Simulation summary

We ran r²SCAN on Ca2Ga2SiO6(OH)2 (space group I-42m) (remark: without LO-TO splitting) and found that its highest Γ-point phonon frequency is 3826 cm^-1.

When p-type conduction in rhombohedral lead zirconium oxide PbZrO3 (space group R-3c, no. 167) is calculated with r2SCAN + SOC, the Seebeck coefficient (1e+18 cm⁻³ doping, 600 K) is 668 μV K⁻¹, the Seebeck coefficient (1e+19 cm⁻³ doping, 600 K) is 470 μV K⁻¹, the Seebeck coefficient (1e+20 cm⁻³ doping, 600 K) is 277 μV K⁻¹ and the Seebeck coefficient (1e+21 cm⁻³ doping, 600 K) is 114 μV K⁻¹.